## amorphous InGaZnO₄ with a low mass density of 5.53 g cm⁻³, In atom (neighbours O at 2.09, 2.10, 2.13, 2.19 and 2.21 Å; H at 2.23 Å; nearest metal Ga at 2.95 Å; 2.23 Å from the defect) at an O vacancy holding two H (charge +1; as two H on metals; the missing O was bonded to 2 In, 1 Ga and 1 Zn; nearest metals Ga at 1.7 Å, Zn at 2.0 Å, In at 2.6 Å, In at 2.9 Å and Ga at 3.1 Å)
HSE06 on r2SCAN geometries results
remark: a learned potential made the glass; the structure isn't a minimum in HSE06; this form is never the stable one in HSE06
s-orbital spin population in the atom's PAW sphere: -0.002 electrons
α minus β p-electron population in the atom's PAW sphere: -0.002 electrons
d spin density integrated over the atom's PAW sphere: 0.004 electrons